SnGeSe4 [C2/c] by rVV10 (remark: doubtful: it relaxed to a cell whose proportions differ from the given one's by over 8%) -> bulk modulus B 34 GPa
monoclinic Cd3O2Cl2(001) surface [P2_1/c, No. 14], 6.0 Å slab by DFT (r2SCAN) -> specific surface energy 0.59 J m⁻²
monoclinic Ga3BP2Sb2 [Cm, No. 8] by DFT (r2SCAN) -> cell volume per atom 21.8 Å³/atom
orthorhombic La4SbSe2S [Imma, No. 74], neutral antimony-on-sulfur antisite (Sb_S), 32-site supercell by WC -> D(E) averaged from about 0.4 eV below to about 0.4 eV above EF 0.513 states/eV per atom
orthorhombic ordered ScAs0.25Sb0.75 [Cmmm, No. 65], substitutional germanium on the arsenic site (Ge_As), 1 in every 4 substituted by HSE12 -> D(E) averaged from about 0.4 eV below to about 0.4 eV above EF 0.111 states/eV per atom
tetragonal Ga4AuPd3Sr2 [P-4m2, No. 115], neutral interstitial gold (Au_i), 30-site supercell, all Δμ = 0 relative to the elemental phases by hybrid DFT (HSE06) (remark: doubtful: it includes the strain energy of another functional's geometry) -> defect formation energy 0.87 eV
orthorhombic CuLaGe2 [Cmcm, No. 63] by BLYP -> D(E) averaged from about 0.2 eV below to about 0.2 eV above EF 0.298 states/eV per atom
tetragonal ordered Hf0.5Zr2.5Ru2(110) surface [P4/mmm, No. 123], 9.1 Å slab by DFT (r2SCAN) -> E_vac − EF 4.12 eV
tetragonal AlRu5Ti4 [P4/mmm, No. 123] by DFT (r2SCAN) -> cell volume per atom 14.2 Å³/atom
tetragonal Mo2WTa3(101) surface [P4/mmm, No. 123], 6.1 Å slab by DFT-PBEsol -> D(E) averaged from about 0.2 eV below to about 0.2 eV above EF 0.862 states/eV per atom
monoclinic ZnFr2Te2 [C2/c, No. 15], substitutional arsenic on the tellurium site (As_Te), 1 in every 12 substituted by DFT (LDA) -> net μ_spin per cell 1.002 Bohr magnetons, largest atomic spin magnetic moment 0.291 Bohr magnetons
trigonal Fe2Si(11-20) surface [P-3m1, No. 164], 5.8 Å slab by hybrid DFT (HSE06) -> calculated bandgap energy 0.00 eV
trigonal Y3PSe2(11-20) surface [P-3m1, No. 164], 8.0 Å slab by hybrid DFT (HSE06) -> D(E) averaged from about 0.2 eV below to about 0.2 eV above EF 0.472 states/eV per atom
rhombohedral Cu5AgCo [R3m, No. 160] by EAM (force field) -> cell volume per atom 12.7 Å³/atom
monoclinic Mg3SSe2(010) surface [Cc, No. 9], 6.2 Å slab by r2SCAN+rVV10 (remark: doubtful: it includes the strain energy of another functional's geometry) -> specific surface energy 0.70 J m⁻²
CsKAgSb [Ama2], (110) surface, 12.8 Å film by DFT (r2SCAN) -> ionization potential 2.69 eV
rhombohedral Bi2Sn4P(10-11) surface [R-3m, No. 166], 11.0 Å slab by vdW-DF-cx -> specific surface energy 0.61 J m⁻²
orthorhombic IrNbB3 [Cmcm, No. 63] by PET-MAD-S 1.6 (machine-learned potential) (remark: without LO-TO splitting) -> ω_max(Γ) 796 1/cm
tetragonal ZnCu2GeTe4 [I-4, No. 82] by r2SCANh (remark: doubtful) -> calculated widest gap in the density of states around EF 0.599 eV
cubic Cu3MnTe4 [P-43m, No. 215], neutral oxygen interstitial (O_i), 32-site supercell, all Δμ = 0 relative to the elemental phases by DFT-PBEsol -> defect formation energy 0.43 eV
Sc2N [R-3m], neutral N vacancy (site 1 of 2), 24-atom cell, N-rich by PET-MAD-S 1.6 (machine-learned potential) -> defect formation energy 4.87 eV
HfScMn4Al8 [P4/mmm] by DFT-PBEsol -> cell volume per atom 14.7 Å³/atom
trigonal ordered W0.5Mo0.5S1.5Se0.5 [P-3m1, No. 164], substitutional bromine on the sulfur site (Br_S) (site 2 of 3), 1 in every 18 substituted by rVV10 (remark: doubtful) -> net μ_spin per cell 0.250 Bohr magnetons, largest atomic spin magnetic moment 0.057 Bohr magnetons
monoclinic ordered Hf0.75Ti0.25SSe [Cm, No. 8] by DFT (LDA) (remark: doubtful: the gap is so narrow that the bands may be crossed or inverted) -> calculated direct band gap 0.101 eV
triclinic SrAs2Se4 [P1, No. 1] by DFT-PBEsol -> E_form -0.59 eV per atom
Mg4RhAu2Ag [R-3m], (11-20) surface, 11.3 Å film by hybrid DFT (HSE06) -> E_vac − EF 4.12 eV
orthorhombic AlNi2Tm2 [Immm, No. 71] by r2SCAN+SOC -> net magnetic moment μ 0.65 Bohr magnetons per atom
Cu2Sn3 [P63/mmc], (0001) surface, 18.8 Å film by r2SCAN+rVV10 (remark: doubtful: it includes the strain energy of another functional's geometry) -> specific surface energy 0.82 J m⁻²
rhombohedral Bi2AgPtO6 [R3, No. 146], neutral hydrogen interstitial (H_i), 30-site supercell, all Δμ = 0 relative to the elemental phases by BLYP (remark: doubtful: it includes the strain energy of another functional's geometry) -> defect formation energy -0.94 eV
orthorhombic PbRb2O3 [Pnma, No. 62], substitutional indium on the lead site (In_Pb), 1 in every 4 substituted by DD-RSH-CAM -> calculated highest occupied to lowest unoccupied eigenvalue gap 3.939 eV, net μ_spin per cell 1 Bohr magnetons, largest atomic spin magnetic moment 0.907 Bohr magnetons
orthorhombic MnTiGe [Ima2, No. 46], substitutional scandium on the titanium site (Sc_Ti) (11-fold site), 1 in every 12 substituted by PET-OMat-S (machine-learned potential) -> ΔE_sub 0.19 eV
Zn2SiO4 [I-42d], H substituting for O, 1 in 16 by MACE-MPA-0+D3(BJ) (machine-learned potential) -> ΔE_sub 4.78 eV